Relaxed structures from a DFT study of B2H6 adsorbed on bare Cu2O(111)

They can include metastable forms and reference structures, such as a clean host or a free molecule. Learned potentials proposed many of the starting structures, and made any amorphous part.

A slab (B2Cu64H6O32), relaxed in r2SCAN+rVV10 with the first 48 atoms held:
104
Lattice="11.9648 0 0 -5.9824 10.3618 0 0 0 30" pbc="T T F"
O 3.5 1.739 5
O 9.482 1.739 5
O 0.509 6.92 5
O 6.491 6.92 5
Cu -1.04 2.603 5.627
Cu 4.942 2.603 5.627
Cu -4.031 7.784 5.627
Cu 1.951 7.784 5.627
Cu 3.378 0.077 5.687
Cu 9.361 0.077 5.687
Cu 2.124 2.662 5.716
Cu 8.107 2.662 5.716
Cu 0.387 5.258 5.687
Cu 6.369 5.258 5.687
Cu -0.867 7.843 5.716
Cu 5.116 7.843 5.716
O 0.505 3.472 6.111
O 6.487 3.472 6.111
O -2.486 8.653 6.111
O 3.496 8.653 6.111
Cu -2.011 4.684 6.224
Cu 3.971 4.684 6.224
Cu -5.002 9.865 6.224
Cu 0.98 9.865 6.224
O -0.15 0.395 7.472
O 5.833 0.395 7.472
O -3.141 5.576 7.472
O 2.841 5.576 7.472
Cu 0.05 3.676 7.914
Cu 6.032 3.676 7.914
Cu -2.941 8.857 7.914
Cu 3.041 8.857 7.914
Cu 1.334 1.229 8.211
Cu 4.325 1.218 8.158
Cu 7.316 1.229 8.211
Cu 10.307 1.218 8.158
Cu -1.658 6.41 8.211
Cu 1.334 6.399 8.158
Cu 4.325 6.41 8.211
Cu 7.316 6.399 8.158
Cu 2.772 3.872 8.253
Cu 8.754 3.872 8.253
Cu -0.219 9.053 8.253
Cu 5.763 9.053 8.253
O 2.842 2.11 8.836
O 8.824 2.11 8.836
O -0.149 7.291 8.836
O 5.833 7.291 8.836
O -0.274 3.897 9.735
O 2.721 8.935 9.744
O -3.287 9.101 9.725
O 5.804 3.678 9.752
Cu 1.32 4.671 10.305
Cu 7.246 4.718 10.296
Cu 4.218 9.914 10.266
Cu -0.292 2.189 10.449
Cu 4.328 4.538 10.446
Cu -1.758 4.799 10.377
Cu 2.816 7.198 10.387
Cu -3.284 7.386 10.425
Cu -1.754 9.862 10.45
Cu -4.769 9.992 10.385
Cu 5.796 1.963 10.46
Cu 1.236 9.757 10.488
Cu 8.789 1.838 10.662
Cu 2.672 2.149 10.659
Cu 5.767 7.024 10.664
Cu -0.35 7.28 10.662
O 2.86 5.464 11.038
O 8.697 5.651 11.033
O 11.661 0.451 11.05
O 5.749 0.262 11.203
Cu 5.345 9.575 12.441
O 8.859 1.456 12.486
O 2.519 2.211 12.496
Cu 8.479 4.426 12.456
O 5.769 6.677 12.496
O -0.576 7.291 12.5
Cu 1.813 5.492 12.613
Cu -2.127 8.259 12.747
Cu 2.501 0.385 12.786
Cu 4.263 2.719 12.812
Cu 7.333 2.379 12.943
Cu 10.152 2.711 12.888
Cu 0.968 3.141 12.873
Cu 5.954 4.877 12.868
Cu -0.576 5.497 12.942
Cu 1.139 7.832 12.911
Cu 7.076 7.928 12.853
Cu 2.89 10.018 12.89
Cu 5.136 0.222 12.998
Cu 4.205 7.541 12.968
O -3.611 9.058 13.424
O 5.852 3.199 13.528
O -0.562 3.811 13.567
O 2.724 8.357 13.583
H -0.287 10.258 14.462
H -2.281 9.764 15.125
B 4.724 0.209 15.207
H 4.395 1.333 15.398
H -1.319 8.164 15.965
B -1.748 9.241 16.225
H -0.748 10.104 16.33
H -2.493 9.444 17.125

A slab (B2Cu64H6O32), relaxed in r2SCAN+rVV10 with the first 48 atoms held:
104
Lattice="11.9648 0 0 -5.9824 10.3618 0 0 0 30" pbc="T T F"
O 3.5 1.739 5
O 9.482 1.739 5
O 0.509 6.92 5
O 6.491 6.92 5
Cu -1.04 2.603 5.627
Cu 4.942 2.603 5.627
Cu -4.031 7.784 5.627
Cu 1.951 7.784 5.627
Cu 3.378 0.077 5.687
Cu 9.361 0.077 5.687
Cu 2.124 2.662 5.716
Cu 8.107 2.662 5.716
Cu 0.387 5.258 5.687
Cu 6.369 5.258 5.687
Cu -0.867 7.843 5.716
Cu 5.116 7.843 5.716
O 0.505 3.472 6.111
O 6.487 3.472 6.111
O -2.486 8.653 6.111
O 3.496 8.653 6.111
Cu -2.011 4.684 6.224
Cu 3.971 4.684 6.224
Cu -5.002 9.865 6.224
Cu 0.98 9.865 6.224
O -0.15 0.395 7.472
O 5.833 0.395 7.472
O -3.141 5.576 7.472
O 2.841 5.576 7.472
Cu 0.05 3.676 7.914
Cu 6.032 3.676 7.914
Cu -2.941 8.857 7.914
Cu 3.041 8.857 7.914
Cu 1.334 1.229 8.211
Cu 4.325 1.218 8.158
Cu 7.316 1.229 8.211
Cu 10.307 1.218 8.158
Cu -1.658 6.41 8.211
Cu 1.334 6.399 8.158
Cu 4.325 6.41 8.211
Cu 7.316 6.399 8.158
Cu 2.772 3.872 8.253
Cu 8.754 3.872 8.253
Cu -0.219 9.053 8.253
Cu 5.763 9.053 8.253
O 2.842 2.11 8.836
O 8.824 2.11 8.836
O -0.149 7.291 8.836
O 5.833 7.291 8.836
O -0.274 3.924 9.733
O 2.721 8.93 9.743
O -3.283 9.113 9.725
O 5.8 3.654 9.756
Cu 1.329 4.684 10.294
Cu 7.238 4.703 10.299
Cu 4.208 9.915 10.277
Cu -0.296 2.215 10.437
Cu -1.766 4.81 10.377
Cu 2.818 7.194 10.392
Cu -3.282 7.4 10.427
Cu -4.768 10.009 10.38
Cu 5.799 1.943 10.481
Cu 4.331 4.527 10.452
Cu 1.242 9.742 10.509
Cu -1.747 9.86 10.456
Cu 8.777 1.857 10.66
Cu 2.655 2.151 10.659
Cu 5.783 7.032 10.663
Cu -0.368 7.285 10.659
O 11.65 0.475 11.023
O 2.868 5.465 11.049
O 8.684 5.659 11.019
O 5.756 0.24 11.236
Cu 5.409 9.621 12.446
O 8.829 1.513 12.485
O 2.474 2.229 12.494
Cu 8.469 4.49 12.487
O 5.794 6.709 12.496
O -0.573 7.293 12.499
Cu 1.801 5.453 12.611
Cu 2.443 0.406 12.804
Cu 4.211 2.768 12.816
Cu 1.165 7.821 12.824
Cu -2.099 8.285 12.798
Cu 2.924 10.061 12.833
Cu 7.297 2.438 12.933
Cu 10.123 2.751 12.913
Cu 0.929 3.145 12.905
Cu 5.939 4.91 12.879
Cu 4.232 7.587 12.943
Cu 7.104 7.951 12.868
Cu 5.116 0.289 13.004
Cu -0.586 5.506 12.963
O -3.59 9.081 13.441
O 5.804 3.234 13.536
O 2.729 8.396 13.52
O -0.586 3.83 13.614
H 4.895 0.558 14.565
H 0.732 9.694 14.62
B -0.428 10.001 15.126
H 7.714 0.992 15.315
H -1.013 9.037 15.491
B 1.197 10.359 15.692
H 5.976 0.333 16.152
H 1.702 9.584 16.431

A slab (B2Cu64H6O32), relaxed in r2SCAN+rVV10 with the first 48 atoms held:
104
Lattice="11.9648 0 0 -5.9824 10.3618 0 0 0 30" pbc="T T F"
O 3.5 1.739 5
O 9.482 1.739 5
O 0.509 6.92 5
O 6.491 6.92 5
Cu -1.04 2.603 5.627
Cu 4.942 2.603 5.627
Cu -4.031 7.784 5.627
Cu 1.951 7.784 5.627
Cu 3.378 0.077 5.687
Cu 9.361 0.077 5.687
Cu 2.124 2.662 5.716
Cu 8.107 2.662 5.716
Cu 0.387 5.258 5.687
Cu 6.369 5.258 5.687
Cu -0.867 7.843 5.716
Cu 5.116 7.843 5.716
O 0.505 3.472 6.111
O 6.487 3.472 6.111
O -2.486 8.653 6.111
O 3.496 8.653 6.111
Cu -2.011 4.684 6.224
Cu 3.971 4.684 6.224
Cu -5.002 9.865 6.224
Cu 0.98 9.865 6.224
O -0.15 0.395 7.472
O 5.833 0.395 7.472
O -3.141 5.576 7.472
O 2.841 5.576 7.472
Cu 0.05 3.676 7.914
Cu 6.032 3.676 7.914
Cu -2.941 8.857 7.914
Cu 3.041 8.857 7.914
Cu 1.334 1.229 8.211
Cu 4.325 1.218 8.158
Cu 7.316 1.229 8.211
Cu 10.307 1.218 8.158
Cu -1.658 6.41 8.211
Cu 1.334 6.399 8.158
Cu 4.325 6.41 8.211
Cu 7.316 6.399 8.158
Cu 2.772 3.872 8.253
Cu 8.754 3.872 8.253
Cu -0.219 9.053 8.253
Cu 5.763 9.053 8.253
O 2.842 2.11 8.836
O 8.824 2.11 8.836
O -0.149 7.291 8.836
O 5.833 7.291 8.836
O 5.74 3.774 9.738
O -0.213 3.859 9.743
O 2.744 8.906 9.748
O -3.255 9.009 9.733
Cu 7.25 4.726 10.268
Cu 1.238 9.839 10.296
Cu 4.238 9.864 10.292
Cu 5.74 2.047 10.415
Cu -0.236 2.139 10.434
Cu -1.698 4.751 10.386
Cu -3.22 7.294 10.436
Cu -1.749 9.831 10.444
Cu -4.723 9.946 10.364
Cu 4.257 4.595 10.477
Cu 1.294 4.676 10.466
Cu 2.791 7.191 10.461
Cu 8.865 1.826 10.669
Cu 2.758 2.018 10.662
Cu 5.821 6.998 10.668
Cu -0.179 7.233 10.667
O 11.687 0.398 11.026
O 5.748 0.323 11.079
O 8.746 5.558 11.051
O 2.806 5.485 11.203
Cu 8.507 4.177 12.325
Cu 5.618 9.432 12.366
O 8.995 1.34 12.48
O 2.661 1.96 12.497
O 5.917 6.522 12.48
O -0.202 7.198 12.512
Cu 2.581 0.13 12.747
Cu 0.54 10.028 12.684
Cu 4.377 2.574 12.796
Cu 1.114 2.919 12.767
Cu -0.263 5.374 12.783
Cu 7.278 7.727 12.822
Cu -1.785 8.118 12.75
Cu 10.287 2.597 12.858
Cu 6.054 4.715 12.865
Cu 7.424 2.165 12.98
Cu 2.469 5.145 13.018
Cu 4.433 7.46 13.03
Cu 3.022 9.942 13.032
Cu 1.441 7.803 13.052
O -0.379 3.694 13.443
O -3.347 8.797 13.353
O 5.961 3.037 13.535
O 3.02 8.292 13.773
H 2.71 5.464 14.551
H 2.877 3.394 15.112
H 1.001 4.273 15.133
B 2.296 4.428 15.146
B 1.091 4.822 16.341
H 0.615 5.91 16.304
H 2.412 4.917 16.366
H 0.776 3.998 17.134

A slab (B2Cu64H6O32), relaxed in r2SCAN+rVV10 with the first 48 atoms held:
104
Lattice="11.9648 0 0 -5.9824 10.3618 0 0 0 30" pbc="T T F"
O 3.5 1.739 5
O 9.482 1.739 5
O 0.509 6.92 5
O 6.491 6.92 5
Cu -1.04 2.603 5.627
Cu 4.942 2.603 5.627
Cu -4.031 7.784 5.627
Cu 1.951 7.784 5.627
Cu 3.378 0.077 5.687
Cu 9.361 0.077 5.687
Cu 2.124 2.662 5.716
Cu 8.107 2.662 5.716
Cu 0.387 5.258 5.687
Cu 6.369 5.258 5.687
Cu -0.867 7.843 5.716
Cu 5.116 7.843 5.716
O 0.505 3.472 6.111
O 6.487 3.472 6.111
O -2.486 8.653 6.111
O 3.496 8.653 6.111
Cu -2.011 4.684 6.224
Cu 3.971 4.684 6.224
Cu -5.002 9.865 6.224
Cu 0.98 9.865 6.224
O -0.15 0.395 7.472
O 5.833 0.395 7.472
O -3.141 5.576 7.472
O 2.841 5.576 7.472
Cu 0.05 3.676 7.914
Cu 6.032 3.676 7.914
Cu -2.941 8.857 7.914
Cu 3.041 8.857 7.914
Cu 1.334 1.229 8.211
Cu 4.325 1.218 8.158
Cu 7.316 1.229 8.211
Cu 10.307 1.218 8.158
Cu -1.658 6.41 8.211
Cu 1.334 6.399 8.158
Cu 4.325 6.41 8.211
Cu 7.316 6.399 8.158
Cu 2.772 3.872 8.253
Cu 8.754 3.872 8.253
Cu -0.219 9.053 8.253
Cu 5.763 9.053 8.253
O 2.842 2.11 8.836
O 8.824 2.11 8.836
O -0.149 7.291 8.836
O 5.833 7.291 8.836
O -0.248 3.774 9.739
O -3.226 8.915 9.75
O 2.703 9.006 9.726
O 5.796 3.876 9.751
Cu 1.272 4.71 10.267
Cu -4.741 9.832 10.3
Cu -1.742 9.872 10.317
Cu -0.264 2.044 10.407
Cu 4.311 4.74 10.428
Cu 2.756 7.296 10.436
Cu 4.22 9.809 10.444
Cu 1.243 9.957 10.352
Cu 5.772 2.163 10.454
Cu -1.731 4.606 10.47
Cu 7.29 4.687 10.506
Cu -3.184 7.207 10.483
Cu 2.914 1.873 10.666
Cu 8.785 1.964 10.662
Cu -0.196 6.97 10.661
Cu 5.806 7.321 10.665
O 5.7 0.421 11.034
O 2.773 5.553 11.033
O 11.72 0.314 11.057
O -3.165 5.502 11.224
Cu 2.474 4.301 12.407
Cu -0.28 9.454 12.384
O 3.081 1.497 12.49
O 8.701 1.821 12.492
O -0.163 6.466 12.466
O 5.788 7.371 12.503
Cu 7.194 2.874 12.642
Cu 5.739 5.527 12.669
Cu -5.359 10.238 12.688
Cu 8.51 0.006 12.768
Cu 10.402 2.462 12.834
Cu 4.375 2.739 12.848
Cu 4.122 8.118 12.751
Cu 0.023 4.682 12.916
Cu 1.211 7.631 12.863
Cu 1.491 2.245 13.036
Cu -1.579 7.511 13.019
Cu -4.517 7.986 13.015
Cu -2.899 10.095 13.032
Cu 8.586 5.191 13.055
O 5.763 3.813 13.446
O 2.543 8.687 13.414
O -0.018 3.011 13.602
O -2.93 8.443 13.745
H 7.452 5.842 14.399
H 8.98 4.393 14.474
B 5.91 3.856 14.927
B 7.994 4.951 15.06
H 7.269 3.916 15.231
H 5.825 2.766 15.435
H 5.348 4.774 15.452
H 8.353 5.343 16.126

A slab (B2Cu64H6O32), relaxed in r2SCAN+rVV10 with the first 48 atoms held:
104
Lattice="11.9648 0 0 -5.9824 10.3618 0 0 0 30" pbc="T T F"
O 3.5 1.739 5
O 9.482 1.739 5
O 0.509 6.92 5
O 6.491 6.92 5
Cu -1.04 2.603 5.627
Cu 4.942 2.603 5.627
Cu -4.031 7.784 5.627
Cu 1.951 7.784 5.627
Cu 3.378 0.077 5.687
Cu 9.361 0.077 5.687
Cu 2.124 2.662 5.716
Cu 8.107 2.662 5.716
Cu 0.387 5.258 5.687
Cu 6.369 5.258 5.687
Cu -0.867 7.843 5.716
Cu 5.116 7.843 5.716
O 0.505 3.472 6.111
O 6.487 3.472 6.111
O -2.486 8.653 6.111
O 3.496 8.653 6.111
Cu -2.011 4.684 6.224
Cu 3.971 4.684 6.224
Cu -5.002 9.865 6.224
Cu 0.98 9.865 6.224
O -0.15 0.395 7.472
O 5.833 0.395 7.472
O -3.141 5.576 7.472
O 2.841 5.576 7.472
Cu 0.05 3.676 7.914
Cu 6.032 3.676 7.914
Cu -2.941 8.857 7.914
Cu 3.041 8.857 7.914
Cu 1.334 1.229 8.211
Cu 4.325 1.218 8.158
Cu 7.316 1.229 8.211
Cu 10.307 1.218 8.158
Cu -1.658 6.41 8.211
Cu 1.334 6.399 8.158
Cu 4.325 6.41 8.211
Cu 7.316 6.399 8.158
Cu 2.772 3.872 8.253
Cu 8.754 3.872 8.253
Cu -0.219 9.053 8.253
Cu 5.763 9.053 8.253
O 2.842 2.11 8.836
O 8.824 2.11 8.836
O -0.149 7.291 8.836
O 5.833 7.291 8.836
O 5.704 3.744 9.742
O -0.288 3.929 9.725
O -3.265 9.093 9.734
O 2.814 8.842 9.755
Cu 7.195 4.727 10.268
Cu -1.666 9.855 10.302
Cu 4.254 9.884 10.3
Cu 5.808 2.007 10.386
Cu -0.291 2.214 10.423
Cu -1.776 4.823 10.377
Cu -3.286 7.383 10.438
Cu -4.753 9.988 10.376
Cu 4.229 4.563 10.508
Cu 1.243 4.683 10.462
Cu 2.805 7.132 10.475
Cu 1.34 9.704 10.451
Cu 8.766 1.838 10.661
Cu 2.629 2.11 10.662
Cu 5.796 7.026 10.659
Cu -0.326 7.323 10.66
O 5.858 0.277 11.043
O 11.68 0.475 11.023
O 8.656 5.641 11.022
O 2.765 5.434 11.235
Cu 8.39 4.404 12.428
O 8.771 1.487 12.491
O 2.409 2.125 12.503
O 5.86 6.669 12.484
O -0.498 7.396 12.496
Cu 5.495 9.656 12.483
Cu 4.797 0.311 12.609
Cu 0.861 3.081 12.793
Cu 5.917 4.853 12.837
Cu -0.56 5.566 12.785
Cu 1.245 7.928 12.806
Cu 2.408 0.333 12.95
Cu 7.213 2.37 12.942
Cu 4.136 2.66 12.878
Cu 10.074 2.733 12.867
Cu 4.332 7.599 12.926
Cu 7.151 7.92 12.894
Cu -2.041 8.333 12.877
Cu 2.96 10.056 12.886
Cu 2.123 5.4 13.001
O -0.632 3.879 13.431
O 5.726 3.193 13.535
O 2.837 8.38 13.554
O -3.562 9.011 13.582
H 1.652 5.373 14.536
H 3.833 5.235 14.704
B 2.765 5.62 15.073
H 2.797 6.889 15.38
H 2.544 5.128 16.265
B 2.539 6.419 16.596
H 1.439 6.738 16.905
H 3.49 6.613 17.279

A slab (B2Cu64H6O32), relaxed in r2SCAN+rVV10 with the first 48 atoms held:
104
Lattice="11.9648 0 0 -5.9824 10.3618 0 0 0 30" pbc="T T F"
O 3.5 1.739 5
O 9.482 1.739 5
O 0.509 6.92 5
O 6.491 6.92 5
Cu -1.04 2.603 5.627
Cu 4.942 2.603 5.627
Cu -4.031 7.784 5.627
Cu 1.951 7.784 5.627
Cu 3.378 0.077 5.687
Cu 9.361 0.077 5.687
Cu 2.124 2.662 5.716
Cu 8.107 2.662 5.716
Cu 0.387 5.258 5.687
Cu 6.369 5.258 5.687
Cu -0.867 7.843 5.716
Cu 5.116 7.843 5.716
O 0.505 3.472 6.111
O 6.487 3.472 6.111
O -2.486 8.653 6.111
O 3.496 8.653 6.111
Cu -2.011 4.684 6.224
Cu 3.971 4.684 6.224
Cu -5.002 9.865 6.224
Cu 0.98 9.865 6.224
O -0.15 0.395 7.472
O 5.833 0.395 7.472
O -3.141 5.576 7.472
O 2.841 5.576 7.472
Cu 0.05 3.676 7.914
Cu 6.032 3.676 7.914
Cu -2.941 8.857 7.914
Cu 3.041 8.857 7.914
Cu 1.334 1.229 8.211
Cu 4.325 1.218 8.158
Cu 7.316 1.229 8.211
Cu 10.307 1.218 8.158
Cu -1.658 6.41 8.211
Cu 1.334 6.399 8.158
Cu 4.325 6.41 8.211
Cu 7.316 6.399 8.158
Cu 2.772 3.872 8.253
Cu 8.754 3.872 8.253
Cu -0.219 9.053 8.253
Cu 5.763 9.053 8.253
O 2.842 2.11 8.836
O 8.824 2.11 8.836
O -0.149 7.291 8.836
O 5.833 7.291 8.836
O 5.703 3.745 9.742
O -0.289 3.931 9.725
O -3.266 9.094 9.733
O 2.813 8.844 9.755
Cu 7.195 4.727 10.269
Cu -1.666 9.856 10.302
Cu 4.253 9.885 10.3
Cu 5.808 2.009 10.386
Cu -0.292 2.216 10.422
Cu -1.777 4.824 10.378
Cu -3.287 7.383 10.439
Cu -4.754 9.989 10.376
Cu 4.229 4.565 10.509
Cu 1.243 4.685 10.462
Cu 2.804 7.133 10.475
Cu 1.339 9.705 10.452
Cu 8.763 1.84 10.661
Cu 2.628 2.111 10.662
Cu 5.795 7.027 10.659
Cu -0.328 7.325 10.66
O 5.857 0.278 11.043
O 11.679 0.477 11.022
O 8.655 5.642 11.022
O 2.765 5.436 11.235
Cu 8.384 4.411 12.432
O 8.766 1.493 12.491
O 2.406 2.128 12.503
O 5.858 6.672 12.484
O -0.501 7.4 12.496
Cu 5.494 9.661 12.485
Cu 4.792 0.317 12.607
Cu 0.857 3.085 12.792
Cu 5.912 4.857 12.841
Cu -0.563 5.57 12.784
Cu 1.242 7.933 12.801
Cu 7.208 2.376 12.943
Cu 4.131 2.666 12.88
Cu 10.069 2.739 12.866
Cu 4.329 7.603 12.924
Cu 7.149 7.923 12.895
Cu -2.044 8.338 12.877
Cu 2.957 10.062 12.884
Cu 2.404 0.337 12.95
Cu 2.123 5.403 13.001
O -0.635 3.884 13.43
O 5.721 3.198 13.538
O 2.834 8.386 13.55
O -3.565 9.015 13.583
H 1.647 5.369 14.531
H 3.826 5.255 14.736
B 2.75 5.64 15.079
H 2.767 6.915 15.36
H 2.512 5.171 16.277
B 2.487 6.468 16.58
H 1.378 6.784 16.859
H 3.422 6.685 17.279

A slab (B2Cu64H6O32), relaxed in r2SCAN+rVV10 with the first 48 atoms held:
104
Lattice="11.9648 0 0 -5.9824 10.3618 0 0 0 30" pbc="T T F"
O 3.5 1.739 5
O 9.482 1.739 5
O 0.509 6.92 5
O 6.491 6.92 5
Cu -1.04 2.603 5.627
Cu 4.942 2.603 5.627
Cu -4.031 7.784 5.627
Cu 1.951 7.784 5.627
Cu 3.378 0.077 5.687
Cu 9.361 0.077 5.687
Cu 2.124 2.662 5.716
Cu 8.107 2.662 5.716
Cu 0.387 5.258 5.687
Cu 6.369 5.258 5.687
Cu -0.867 7.843 5.716
Cu 5.116 7.843 5.716
O 0.505 3.472 6.111
O 6.487 3.472 6.111
O -2.486 8.653 6.111
O 3.496 8.653 6.111
Cu -2.011 4.684 6.224
Cu 3.971 4.684 6.224
Cu -5.002 9.865 6.224
Cu 0.98 9.865 6.224
O -0.15 0.395 7.472
O 5.833 0.395 7.472
O -3.141 5.576 7.472
O 2.841 5.576 7.472
Cu 0.05 3.676 7.914
Cu 6.032 3.676 7.914
Cu -2.941 8.857 7.914
Cu 3.041 8.857 7.914
Cu 1.334 1.229 8.211
Cu 4.325 1.218 8.158
Cu 7.316 1.229 8.211
Cu 10.307 1.218 8.158
Cu -1.658 6.41 8.211
Cu 1.334 6.399 8.158
Cu 4.325 6.41 8.211
Cu 7.316 6.399 8.158
Cu 2.772 3.872 8.253
Cu 8.754 3.872 8.253
Cu -0.219 9.053 8.253
Cu 5.763 9.053 8.253
O 2.842 2.11 8.836
O 8.824 2.11 8.836
O -0.149 7.291 8.836
O 5.833 7.291 8.836
O 5.712 3.752 9.743
O -0.298 3.927 9.724
O -3.268 9.092 9.733
O 2.816 8.844 9.755
Cu 7.203 4.733 10.271
Cu -1.669 9.858 10.3
Cu 4.253 9.894 10.296
Cu 5.809 2.015 10.387
Cu -0.295 2.215 10.427
Cu -1.781 4.822 10.384
Cu -3.289 7.384 10.444
Cu -4.754 9.988 10.379
Cu 4.232 4.566 10.504
Cu 1.234 4.684 10.456
Cu 2.805 7.132 10.474
Cu 1.342 9.709 10.451
Cu 8.765 1.847 10.662
Cu 2.634 2.109 10.66
Cu 5.786 7.027 10.662
Cu -0.325 7.333 10.659
O 5.856 0.282 11.035
O 11.682 0.479 11.029
O 8.66 5.644 11.037
O 2.759 5.427 11.223
O 8.772 1.516 12.494
O 2.415 2.138 12.497
Cu 8.356 4.429 12.453
O 5.849 6.668 12.489
O -0.498 7.412 12.495
Cu 5.473 9.643 12.474
Cu 4.801 0.314 12.606
Cu 0.868 3.112 12.763
Cu -0.546 5.583 12.781
Cu 1.242 7.952 12.801
Cu 2.41 0.344 12.939
Cu 4.148 2.664 12.872
Cu 10.073 2.765 12.868
Cu 5.883 4.865 12.88
Cu 4.321 7.59 12.946
Cu 7.144 7.922 12.89
Cu -2.046 8.341 12.874
Cu 2.957 10.081 12.877
Cu 7.212 2.388 12.957
Cu 2.17 5.429 13.005
O -0.619 3.898 13.441
O 2.836 8.405 13.535
O 5.725 3.198 13.561
O -3.57 9.022 13.569
H 2.031 5.857 14.539
H 2.815 3.851 14.887
B 2.041 4.731 15.1
H 0.816 4.3 15.242
H 2.244 5.144 16.333
B 0.986 4.746 16.483
H 0.291 5.694 16.642
H 0.993 3.811 17.213

A slab (B2Cu64H6O32), relaxed in r2SCAN+rVV10 with the first 48 atoms held:
104
Lattice="11.9648 0 0 -5.9824 10.3618 0 0 0 30" pbc="T T F"
O 3.5 1.739 5
O 9.482 1.739 5
O 0.509 6.92 5
O 6.491 6.92 5
Cu -1.04 2.603 5.627
Cu 4.942 2.603 5.627
Cu -4.031 7.784 5.627
Cu 1.951 7.784 5.627
Cu 3.378 0.077 5.687
Cu 9.361 0.077 5.687
Cu 2.124 2.662 5.716
Cu 8.107 2.662 5.716
Cu 0.387 5.258 5.687
Cu 6.369 5.258 5.687
Cu -0.867 7.843 5.716
Cu 5.116 7.843 5.716
O 0.505 3.472 6.111
O 6.487 3.472 6.111
O -2.486 8.653 6.111
O 3.496 8.653 6.111
Cu -2.011 4.684 6.224
Cu 3.971 4.684 6.224
Cu -5.002 9.865 6.224
Cu 0.98 9.865 6.224
O -0.15 0.395 7.472
O 5.833 0.395 7.472
O -3.141 5.576 7.472
O 2.841 5.576 7.472
Cu 0.05 3.676 7.914
Cu 6.032 3.676 7.914
Cu -2.941 8.857 7.914
Cu 3.041 8.857 7.914
Cu 1.334 1.229 8.211
Cu 4.325 1.218 8.158
Cu 7.316 1.229 8.211
Cu 10.307 1.218 8.158
Cu -1.658 6.41 8.211
Cu 1.334 6.399 8.158
Cu 4.325 6.41 8.211
Cu 7.316 6.399 8.158
Cu 2.772 3.872 8.253
Cu 8.754 3.872 8.253
Cu -0.219 9.053 8.253
Cu 5.763 9.053 8.253
O 2.842 2.11 8.836
O 8.824 2.11 8.836
O -0.149 7.291 8.836
O 5.833 7.291 8.836
O 5.712 3.754 9.744
O -0.296 3.92 9.725
O -3.265 9.079 9.735
O 2.813 8.858 9.753
Cu 7.208 4.734 10.266
Cu -1.671 9.852 10.305
Cu 4.255 9.899 10.295
Cu 5.807 2.017 10.387
Cu -0.293 2.206 10.425
Cu -1.779 4.811 10.385
Cu -3.283 7.37 10.449
Cu 1.338 9.719 10.446
Cu -4.749 9.981 10.377
Cu 4.227 4.576 10.489
Cu 1.237 4.681 10.451
Cu 2.805 7.143 10.46
Cu 8.759 1.844 10.664
Cu 2.641 2.099 10.662
Cu 5.798 7.019 10.662
Cu -0.319 7.33 10.659
O 5.851 0.284 11.038
O 11.689 0.471 11.032
O 8.669 5.632 11.05
O 2.758 5.443 11.203
Cu 8.336 4.395 12.441
O 8.761 1.497 12.496
O 2.416 2.11 12.5
O 5.868 6.638 12.486
O -0.472 7.392 12.496
Cu 5.49 9.607 12.455
Cu 4.805 0.311 12.613
Cu 0.865 3.079 12.749
Cu -0.488 5.566 12.787
Cu 1.272 7.9 12.813
Cu 2.416 0.317 12.944
Cu 4.131 2.652 12.91
Cu 10.068 2.749 12.854
Cu 5.882 4.838 12.89
Cu 4.342 7.561 12.943
Cu 7.162 7.891 12.89
Cu -2.023 8.322 12.873
Cu 2.963 10.059 12.867
Cu 7.198 2.362 12.968
Cu 2.143 5.405 12.998
O -0.618 3.878 13.424
O 2.861 8.381 13.528
O 5.715 3.176 13.583
O -3.553 8.992 13.568
H 2.713 5.096 14.463
H 0.725 4.577 15.129
B 1.74 5.392 15.214
H 1.402 6.512 15.414
H 1.703 2.979 15.954
B 1.265 4.051 16.224
H 2.259 4.923 16.331
H 0.521 4.24 17.128
